Formula & Space group & Method & Formation energy per atom [eV atom⁻¹] \\
\hline
SrAuO$_{2}$ & R$\bar{3}$m & DFT (PBEsol) & -1.43 \\
Ni$_{3}$Ag & I4/mmm & DFT (r2SCAN) & 0.27 \\